DFT results

reaction 2 Zn(C2H5)2(g) + MoO2F2(g) → Mo(s) + 2 Zn(C2H5)F(g) + C2H4(g) + 2 CO(g) + 3 H2(g); CCSD(T) with measured sublimation enthalpies; reaction enthalpy at 298 K 1.96 eV
amorphous SiO$_{2}$ (4.1 OH/nm²), etch step (*O)2SiF(OH) + HF(g) + HF(g) → (*O)2SiF2 + HF(g) + H2O(g) (HF replacing OH, with a second HF as the proton's relay), one Si at the site coordinated before the step to F at 1.59 Å and O at 1.59, 1.61 and 1.63 Å, 1.45 nm² simulation cell; rev-vdW-DF2//r²SCAN+rVV10 (remark: r2SCAN+rVV10 missed its lab check on barriers; one patch of a glass that a learned potential made; one site of one small amorphous model; the reference surface relaxed to a lower form; the surface is metastable, as it has a lower form); activation barrier (from the adsorbed state) 0.62 eV; transition-state energy (relative to the separated reactants) -0.39 eV; reverse barrier (from the adsorbed products) 0.67 eV; overall barrier (largest rise from any state to a later one, desorption included) 0.89 eV
surface reaction CH$_{3}$C(O)C(CH)CH$_{2}$* + O* ⟶ CH$_{2}$C(CH)C(CH$_{2}$)O* + OH* on the Ru(10-11) slab; harmonic transition-state theory on RPBE//rev-vdW-DF2 (remark: the barrier may be too low, as DFT didn't follow the whole path); log10 of the forward rate constant in s⁻¹ (200 °C, per site at unit coverages) 0.8; log10 of the forward rate constant in s⁻¹ (300 °C, per site at unit coverages) 2.9; log10 of the forward rate constant in s⁻¹ (400 °C, per site at unit coverages) 4.4; log10 of the backward rate constant in s⁻¹ (300 °C, per site at unit coverages) 6.9
single Cr atom on free-standing monolayer 1H-MoSe$_{2}$ with a V_MoSe6 vacancy complex (one Mo and its six Se neighbours missing); HSE06+rVV10 on r²SCAN+rVV10 geometries (remark: not checked against measurements; the empty opening is metastable; assumes that the spin changes freely; leaving the opening costs more; a lower state that displaces an atom of the sheet isn't counted); barrier to pass through the sheet from its deepest site 0.59 eV
Σ = 13 (431)[-111] symmetrical tilt grain boundary decorated with sulfur in face-centred cubic Cu, with 1.02 solute atoms per square nanometre; GGA-PBEsol (remark: the same calculation in r2SCAN missed its lab check); segregation energy from its most stable site in bulk Cu (negative if bound) (most stable site) -1.01 eV
clean (100) surface of Si$_{0.5}$Ge$_{0.5}$ with a p(2×2) arrangement of buckled dimers, recoil ejection of Si from the surface, kick 25° from the outward normal at a random open azimuth to the Si atom, which has 3 Si-Ge bonds to the surface and lies 0.88 Å below the highest atom, 1.22 nm² cell at 0 K; r2SCAN meta-GGA; mean length of its Si-Ge bonds to the surface (before the kick) 2.39 Å
wurtzite BeO (space group P63mc), interstitial Mo; HSE06 hybrid DFT (remark: a lower state may be missing; the carriers may be the host's own; a charge may not be stable; the guest may have taken a host atom's site; a further charge may be stable; this method missed its lab check); highest stable charge 5 e
gas-phase reaction AsH2(NiPr2) → AsH + HNiPr2; transition-state theory on ωB97M(2)//PBE0-D3(BJ) (remark: not checked against measurements; the products need a change of spin); log10 of the high-pressure rate constant in s⁻¹ (200 °C) -6.0; log10 of the high-pressure rate constant in s⁻¹ (300 °C) -2.6; log10 of the high-pressure rate constant in s⁻¹ (400 °C) -0.2
Si(111) capped by a monolayer of H, one on each topmost Si, etch step (*Si)3SiH + HF(g) + NH3(g) → (*Si)3SiF + H2(g) + NH3(g) (HF replacing H, with NH3 as the proton's relay), 1.15 nm² slab cell; transition-state theory on RPBE//r²SCAN+rVV10 (remark: r2SCAN+rVV10 missed its lab check on barriers); log10 of the rate constant of crossing the barrier in s⁻¹ (from the adsorbed state, 25 °C) -6.1; log10 of the rate constant of crossing the barrier in s⁻¹ (from the adsorbed state, 250 °C) 1.2
β-Si$_{3}$N$_{4}$(0001) with 6.0 NH$_{2}$/nm² and 6.0 NH/nm², band of the rock of NH2 bonded to Si (one mode per cell) at the reacting site before the step N-HfCl3* + NH3 → N-HfCl2(NH2)* + HCl (earlier: HfCl4 binds at N-H and loses Cl as HCl), 1.5 nm² per periodic cell; GGA-PBEsol (remark: such values missed their lab check in r2SCAN+rVV10; less sure, as it couples to atoms that were held); harmonic wavenumber 794 cm-1
isolated system of one neutral oxygen atom and one neutral indium atom, most stable electronic state found, E = 0 for the dissociated atoms; scalar-relativistic Hartree-Fock (remark: not checked against measurements); interaction energy (0.2 Å apart) 7392.6 eV; interaction energy (0.25 Å apart) 4571.8 eV; interaction energy (0.3 Å apart) 2991.6 eV; interaction energy (0.35 Å apart) 2066.0 eV; interaction energy (0.4 Å apart) 1487.6 eV; interaction energy (0.45 Å apart) 1090.7 eV
non-crystalline Al$_{2}$O$_{3}$ layer over a non-crystalline SiO$_{2}$ underlayer, Al atom (bonded to 4 O at 1.71 to 1.85 Å; 2.1 Å from the defect's centre; 0.5 Å into the amorphous Al2O3 from the interface) at an O vacancy (charge +2; 0.5 Å into the amorphous SiO2 from the interface) in a stack; HSE06 ΔSCF (remark: atoms' shifts narrowly missed their lab check; one small model of the interface; the frozen core made Al's shifts 12% off in test molecules); core-level Al 2p binding-energy shift (relative to the same atom without the defect) 2.43 eV
zinc-blende GaAs (space group F-43m), interstitial C, charge +1, spin 1/2, about C2v symmetry, nucleus: Ga with 4 As at 2.44 to 2.45 Å, 7.33 Å from the atom with the most spin, mean of 4 alike; DD-PBE0 on HSE06 geometries; net spin on the atom (in its Voronoi cell) 0.003 electrons
HfZrO4 (space group Pc), N on O's site next to a vacancy of O, an ordered alloy, in its lowest form at each charge; HSE06 hybrid DFT (remark: its two charges lie on unlike sites or axes; not checked against measurements); transition level above valence band (+1/0) 4.03 eV; pressure coefficient of the transition level's height above the valence band (+1/0) -7 meV/GPa; pressure coefficient of the transition level's depth below the conduction band (+1/0) 18 meV/GPa
(100)-oriented Si substrate (2×1, every dimer atom bonded to one H) relative to an amorphous SiO$_{2}$ substrate (4.1 OH/nm²), initial uptake of MoO2Br2 with no inhibitor, partial pressure of the precursor: 10 Pa; transition-state theory on optB88-vdW//r²SCAN+rVV10 (no better than guessing on published processes) (remark: r2SCAN+rVV10 missed its lab check on sticking probabilities; first steps on ideal surfaces, not a film's selectivity; one patch of a glass that a learned potential made; the limits are for a further step that takes 1 s or no time; the slab has a lower form; this approach missed its lab check on selectivity); lower limit of log10 of the uptake rate on H-terminated Si over that on SiO2 (250 °C) -6.8; lower limit of log10 of the uptake rate on H-terminated Si over that on SiO2 (400 °C) -5.6; lower limit of log10 of the uptake rate on H-terminated Si over that on SiO2 (550 °C) -6.6; upper limit of log10 of the uptake rate on H-terminated Si over that on SiO2 (250 °C) -2.5; upper limit of log10 of the uptake rate on H-terminated Si over that on SiO2 (400 °C) -1.8; upper limit of log10 of the uptake rate on H-terminated Si over that on SiO2 (550 °C) -1.4
isolated system of one neutral gallium atom and one neutral selenium atom, state: lowest found, ratio: interaction energy / unscreened nuclear repulsion energy; scalar-relativistic r²SCAN (remark: not checked against measurements); screening function (0.6 Å apart) 0.0369; screening function (0.7 Å apart) 0.0250; screening function (0.8 Å apart) 0.0160; screening function (0.9 Å apart) 0.0105; screening function (1 Å apart) 0.00710; screening function (1.1 Å apart) 0.00486
an isolated pair of neutral La and Bi atoms, lowest electronic state found, relative to the separate atoms; scalar-relativistic CCSD(T) (remark: not checked against measurements; lacks spin-orbit coupling, which matters here); interaction energy (2 Å apart) 8.661 eV; interaction energy (2.2 Å apart) 2.583 eV; interaction energy (2.4 Å apart) -0.580 eV; interaction energy (2.6 Å apart) -2.000 eV
monoclinic (P21/c) Hf0.5Zr0.5O2 with uncompensated vacancies on 1.56% of the O sites, clamped to the polar phase's (001) plane at 0% biaxial strain, in its own lowest orientation, one quasi-random Hf16Zr16O63 cell; r²SCAN+rVV10; mean Born effective charge of Hf 5.23 e; mean Born effective charge of Zr 5.13 e; mean Born effective charge of O -2.63 e
rearranged form of bare monoclinic HfO2(001), recoil ejection of Hf from the surface, 15.09 eV primary knock-on atom Hf, 0.92 Å deeper than the outermost atom, 5 Hf–O bonds to the slab, directed along the normal toward vacuum, 1.06 nm² cell, 0 K, one simulation; r²SCAN molecular dynamics (remark: may be off, as the trajectory didn't conserve energy well); force pulling the Hf back (at 136.87 fs) 0.98 eV/Å; force pulling the Hf back (at 174.1 fs) -0.39 eV/Å; force pulling the Hf back (at 217.67 fs) -0.98 eV/Å
amorphous gallium zinc oxide with an atomic Ga:Zn ratio of 5:1, Ga atom (bonded to 5 O at 1.83 to 2.00 Å), non-defective cell, melt-quench realization 1; HSE06 on r²SCAN geometries (remark: such values missed their lab check; a learned potential made the glass); quadrupole coupling C_Q of ⁷¹Ga -8.1 MHz
bare α-Al$_{2}$O$_{3}$ (0001) substrate, surface Al atom (bonded to 3 O, and to N of the adsorbate; 0.3 Å above the adsorbate-free surface's top heavy atom; one of 3 alike) beside intact adsorbed Zr(NMe2)4, at a coverage of 0.73/nm²; r²SCAN ΔSCF on r²SCAN+rVV10 geometries (remark: its lab check passed, but had no case like this); core-level Al 2p3/2 binding-energy shift (relative to the substrate's own line) -0.65 eV; initial-state part of the Al 2p3/2 shift (relative to the substrate's own line) -0.78 eV; final-state (screening) part of the Al 2p3/2 shift (relative to the substrate's own line) 0.13 eV
amorphous InGaZnO4 of low density (4.75 g/cm³), O atom (of a hydroxyl; neighbours Zn at 1.90 Å (which has 4 O), In at 2.12 Å (5 O); H at 0.992 Å; 0.99 Å from the defect) at interstitial H (charge -1; as a hydroxyl; nearest metals Zn at 2.5 Å, In at 2.7 Å, In at 2.7 Å, Ga at 2.9 Å and Ga at 3.6 Å); r²SCAN ΔSCF (remark: a learned potential made the glass; it may ionize in a larger cell; metals trap two of the electrons, and in HSE06 such forms are almost never as stable as charge +1; without the cell's charged background, about 0.2 eV higher per unit of positive charge); core-level O 1s binding-energy shift (relative to its element's mean in the defect-free film) 0.64 eV
homogeneous gas reaction MoO$_{2}$F$_{2}$ + N$_{2}$H$_{4}$ → MoO(NH$_{2}$NH)(OH)F$_{2}$ (addition route); ωB97M-V//ωB97X-D3(BJ); Eckart tunneling factor at the highest transition state (100 °C) 5.5; Eckart tunneling factor at the highest transition state (200 °C) 2.6; Eckart tunneling factor at the highest transition state (300 °C) 1.9; Eckart tunneling factor at the highest transition state (400 °C) 1.6
bixbyite In2O3 (space group Ia-3), S on O's site, net spin 1 μB at charge +1 and 0 μB at charge 0; HISS (remark: one charge is never the lowest (negative U); this method missed its lab check); transition level above valence band (+1/0) 1.36 eV; transition level below conduction band (+1/0) 2.19 eV